DFT results

orthorhombic Ba2CuMoO6 (Cmc21), element: Cu
functional: r²SCAN+U
binding energy of the most weakly bound Cu atom: 1.60 eV
effective volume of the most weakly bound Cu atom: -2.5 Å³
ΔM_tot of the cell on removal of one Cu atom: -3 Bohr magnetons